r²SCAN shifted to the HSE06 gap gives Re2Ac3O10 (#12) a RI at 589 nm (close to the ab-plane normal) of 2.29, a real part of the refractive index at 589 nm with the electric field 8° off the b axis of 2.04 and a RI at 589 nm (vibration direction 10° from a) of 2.29. r²SCAN+rVV10 shifted to the HSE06 gap gives MnCeCsTe3 (#63) a n (E ∥ a, λ = 589 nm) of 2.49, a refractive index at 589 nm for light polarized along b of 2.30 and a refractive index at 589 nm for light polarized along c of 2.51. r²SCAN+rVV10 shifted to the HSE06 gap predicts that GePO3F (#14) has a principal index of refraction at λ = 589 nm with vibration direction 20° from c of 1.69, a refractive index at 589 nm for light polarized along b of 1.71 and a RI at 589 nm (vibration direction 31° from a) of 1.74. r²SCAN+U shifted to the HSE06 gap gives Ba2InMoO6 (R-3m) a n(E ⊥ c) at 589 nm of 2.05 and a refractive index at 589 nm for light polarized along c of 2.28.